Simulation summary

crystal  functional  remark  reaction energy (each species adsorbed separately) [eV]
loss of one H atom from adsorbed CH3C(CH2)CH3 to the Ru(0001) surface, leaving CH3C(CH2)CH2* and H*  RPBE//rev-vdW-DF2  not checked against measurements  -0.26